DFT results

| formula | space group | case | method | remark | isotropic component of the aluminum-27 hyperfine interaction [MHz] | b(²⁷Al) = (A∥ − A_iso)/2 [MHz] |
|---|---|---|---|---|---|---|
| wurtzite AlN | P63mc | Ca on Al's site next to Ca on Al's site, charge -1, spin 1/2, about Cs symmetry, nucleus: Al with 4 N at 1.87 to 1.90 Å, 4.5 Å from the atom with the most spin, mean of 2 alike | r2SCAN on HSE06 geometries | the isotropic part lacks core polarization | 3.02 | 1.44 |